First-principles data

compound, space group, system, theory, remark, result
Al₇NiRh₂Ru₄, "C2/m, No. 12", at a pressure of 6 GPa, HISS, -, DOS within ~0.4 eV of E_F 0.179 states/eV per atom
Bi₃InSe₆, "R-3m, No. 166", "ordered, space group R-3m, 0% unlike pairs", optPBE-vdW, doubtful: the cell's symmetry or starting geometry may have kept it from a lower structure, DOS within ~0.4 eV of E_F 0.117 states/eV per atom
RhS₅Sb₃Se₃, "Cm, No. 8", -, rev-vdW-DF2, -, DOS within ~0.4 eV of E_F 0.399 states/eV per atom
S₅Sn₆, "C2/m, No. 12", -, HSE06, -, DOS within ~0.4 eV of E_F 0.219 states/eV per atom
Al₆AsB₂N₄Sb₃, "Cm, No. 8", -, HSE06, -, DOS within ~0.4 eV of E_F 0.115 states/eV per atom
Al₂Ga₅N₅Sb₂, "R3m, No. 160", -, TASK, -, DOS within ~0.4 eV of E_F 0.112 states/eV per atom
FeAg3F7, Cmmm, -, r2SCAN, -, DOS within ~0.4 eV of E_F 0.360 states/eV per atom; spin polarization around the Fermi energy 55.41 %; maximum local spin moment 4.246 μ_B
AlN₂Nb₃, "P6₃/mmc, No. 194", "-3% equibiaxial strain in (0001), other strain components zero", HSE06, -, DOS within ~0.4 eV of E_F 0.518 states/eV per atom; E_strain 37.02 meV atom⁻¹; avg. in-plane stress (+ = tension) -14.77 GPa
N₇Ti₂W₃Zr₂, "R3m, No. 160", -, r2SCAN, -, DOS within ~0.4 eV of E_F 0.437 states/eV per atom
As₃Mg₂Ni₁₀P, "C2, No. 5", -, r2SCAN, -, DOS within ~0.4 eV of E_F 0.588 states/eV per atom
Al₄FeLa, "Pmma, No. 51", -, rMS-RPBEl, -, DOS within ~0.4 eV of E_F 0.580 states/eV per atom
Ba2CoPtN, P4/mmm, -, HSE06, -, DOS within ~0.4 eV of E_F 0.083 states/eV per atom; maximum local spin moment 1.754 μ_B